crystal & space group & system & functional & remark & result \\
\hline
rearranged form of bare C54-TiSi2(001), after adsorbing 7.7 Cl per nm² & - & 1.57 nm^2 surface supercell & rev-vdW-DF2//r2SCAN+rVV10 & a rebuilt layer, which a real surface needn't reach & E$_{vac}$ − E$_{F}$ 5.61 eV; change in work function from the unmodified surface 1.02 eV \\
gas-phase ion-pair formation e⁻ + BCl2(OtBu) → BCl(OtBu)⁺ + Cl⁻ + e⁻ & - & - & PBE0-D3(BJ)//ωB97X-D3(BJ) & not checked against measurements & thermochemical threshold at 0 K 7.63 eV \\
TaC & Fm-3m & B migration by the interstitial mechanism & RPBE + harmonic transition-state theory on rescaled r2SCAN geometries and vibrations & not checked against measurements; most of the impurity would be trapped at vacancies, so a measured diffusivity would be lower & log₁₀[D(100 °C)/(m² s⁻¹)] -24.7; log₁₀[D(400 °C)/(m² s⁻¹)] -16.7; log₁₀[D(800 °C)/(m² s⁻¹)] -13.1; diffusion E$_{a}$ (local Arrhenius slope, 400 °C) 1.32 eV; log10 of the diffusion pre-exponential factor D$_{0}$ (m²/s) at 400 °C -6.9 \\
polar orthorhombic (Pca21) ZrO2 with Sn on 12.5% of the cation sites & - & stress-free, one quasi-random Zr28Sn4O64 cell, single domain, axis 1 the long one and 3 along the polarization as counted from fluorite & DFT (LDA) & not checked against measurements & piezoelectric coefficient d$_{33}$ -4.4 pm/V; piezoelectric coefficient d$_{31}$ -4.1 pm/V; piezoelectric coefficient d$_{32}$ -2.2 pm/V; piezoelectric coefficient d$_{15}$ -3.4 pm/V; piezoelectric coefficient d$_{24}$ 6.7 pm/V; thin-film piezoelectric coefficient d33,f along c, substrate-clamped -6.26 pm/V \\